Computed values

According to DFT-LDA, cubic potassium cadmium fluoride (remark: doubtful) has a hole mass (harmonic mean over directions) of 0.929 m_e.
According to PBE+SOC, InGa2Al3N6 (space group P3m1) has a hole mass (harmonic mean over directions) of 0.750 m_e.
At the DFT-LDA level, magnesium lead oxide (MgPbO$_2$) (space group P4mm) shows a hole mass (harmonic mean over directions) of 1.015 m_e.
According to PBE+D3(BJ), ordered Mg$_{0.5}$Zn$_{0.5}$SnO$_2$ (space group P4mm) has a hole mass (harmonic mean over directions) of 1.251 m_e.